[r2SCAN with HSE06 band edges] Pb5Ti5O14 in P1, no. 1, O monovacancy, at (0.8, 0.89, 0.59) on Wyckoff site 1a, growth optimized to form this defect (remark: further charges may be stable): formation energy in the +4 charge state with the Fermi level at the valence band maximum = 0.50 eV, formation energy in the +3 charge state with the Fermi level at the valence band maximum = 1.05 eV, formation energy in the +2 charge state with the Fermi level at the valence band maximum = 1.31 eV, formation energy in the 0 charge state with the Fermi level at the valence band maximum = 2.43 eV
[r2SCAN with HSE06 band edges] LiInMo3O8 in P3m1, no. 156, Mg at the Li position, at the chemical potential limit most favorable to the defect (remark: further charges may be stable): formation energy in the +1 charge state with the Fermi level at the valence band maximum = -1.19 eV